Simulation summary

Formula, Functional, Remark, Activation barrier from the adsorbed reactant [eV], Energy of the transition state relative to the gas-phase reactant [eV]
CH2CO* → CH2* + CO* on Mo(321), rev-vdW-DF2, this method missed its lab check, 0.81, -2.19